{"formula": "p(2×2) asymmetric-dimer reconstruction of clean Si(100)", "case": "C atom (bonded to 3 H and C; one of 4 alike) of intact adsorbed Hf(NEtMe)4, 0.42 nm⁻² coverage", "xc": "r2SCAN ΔSCF on r2SCAN+rVV10 geometries", "remark": "not checked against measurements", "core-level C 1s binding-energy shift (relative to C bonded to 3 H and C in gaseous Hf(NEtMe)4) [eV]": 0.20, "initial-state part of the C 1s shift (relative to C bonded to 3 H and C in gaseous Hf(NEtMe)4) [eV]": 1.22, "final-state (screening) part of the C 1s shift (relative to C bonded to 3 H and C in gaseous Hf(NEtMe)4) [eV]": -1.02}
{"formula": "α-cristobalite SiO2(101) surface with 2.4 OSi(CH3)3 and 2.4 OH groups per nm²", "case": "C atom (in a molecule with no bond to the surface; bonded to 2 H, N and C; one of 4 alike) of intact adsorbed Zr(NEtMe)4, 0.61 nm⁻² coverage", "xc": "PBEsol ΔSCF on r2SCAN+rVV10 geometries", "remark": "not checked against measurements; one of several forms of this termination", "core-level C 1s binding-energy shift (relative to C bonded to 2 H, N and C in gaseous Zr(NEtMe)4) [eV]": -0.64}
{"formula": "SiO2/4H-SiC(11-20) interface", "case": "C atom (bonded to 3 Si at 1.77 to 1.78 Å; 2.0 Å from the defect's centre; 5.3 Å into the 4H-SiC from the interface) at a Si vacancy (charge -3; spin moment 1 μB; 5.3 Å into the 4H-SiC from the interface) in a stack", "xc": "r2SCAN ΔSCF on HSE06 geometries", "remark": "atoms' shifts narrowly missed their lab check; one small model of the interface; the mean of any spin-split line", "core-level C 1s binding-energy shift (relative to the same atom without the defect) [eV]": -3.03}
{"formula": "fluorinated anatase TiO2(101), with 5.2 terminal F and 5.2 bridging F per nm²", "case": "C atom (bonded to 3 H and C; C-C 1.48 Å) of intact adsorbed acetylacetone (enol), coverage 0.86 per nm²", "xc": "PBEsol ΔSCF on r2SCAN+rVV10 geometries", "remark": "not checked against measurements; a bond of the surface opens", "core-level C 1s binding-energy shift (relative to C bonded to 3 H and C in gaseous Hacac, 1.49 Å from its heavy neighbour) [eV]": 0.79}
{"formula": "hydroxylated monoclinic ZrO2(-111), with 4.5 bridging OH per nm²", "case": "C atom (bonded to 3 H and In; 1.3 Å above the adsorbate-free surface's top heavy atom) of intact adsorbed InMe3, coverage 0.75 per nm²", "xc": "HSE06 ΔSCF on r2SCAN+rVV10 geometries", "remark": "not checked against measurements; a bond of the surface opens", "core-level C 1s binding-energy shift (relative to C bonded to 3 H and In in gaseous InMe3) [eV]": -1.29}
{"formula": "pristine copper (111) substrate", "case": "C atom (in C8H13Pt; bonded to 3 H and C) of the adsorbed product of the step Pt(MeCp)Me3 → Pt(MeCp)Me2* + Me*, 1.14 nm⁻² coverage", "xc": "RPBE ΔSCF on r2SCAN+rVV10 geometries", "remark": "not checked against measurements; the product may have lower forms; the hole is probably overscreened in this small cell; a charge-transfer final state, so the main line may lie higher", "core-level C 1s binding-energy shift (relative to C bonded to 3 H and C in gaseous Pt(MeCp)Me3, after adding the adsorbate-free surface's work function) [eV]": -0.51}
{"formula": "clean monoclinic HfO2(-111) surface", "case": "C atom (bonded to O and Co; one of 5 alike) of intact adsorbed dicobalt hexacarbonyl tert-butylacetylene, 0.76 nm⁻² coverage", "xc": "HSE06 ΔSCF on r2SCAN+rVV10 geometries", "remark": "not checked against measurements; at best metastable, as a reacted form is lower; less sure, as electrons probably drifted into a level that the hole pulls down", "core-level C 1s binding-energy shift (relative to C bonded to O and Co in gaseous CCTBA, a mean over 6 such atoms) [eV]": -1.04}
{"formula": "hydroxylated α-Al2O3(0001), with 15.3 bridging OH per nm²", "case": "C atom (bonded to 3 H and C; one of 5 alike) of intact adsorbed Nb(OEt)5, coverage 0.73 per nm²", "xc": "PBEsol ΔSCF on r2SCAN+rVV10 geometries", "remark": "not checked against measurements", "core-level C 1s binding-energy shift (relative to C bonded to 3 H and C in gaseous Nb(OEt)5) [eV]": -1.02}